h-BN in P63/mmc, Be on B's site next to a vacancy of B, at the measured lattice, charge -1, spin 1/2, about C1 symmetry, nucleus: B with 3 N at 1.39 to 1.44 Å, 1.41 Å from the atom with the most spin by r²SCAN on HSE06 geometries -> boron-11 quadrupole coupling constant (QCC) 3.74 MHz, atomic spin population (Voronoi partitioning) -0.001 electrons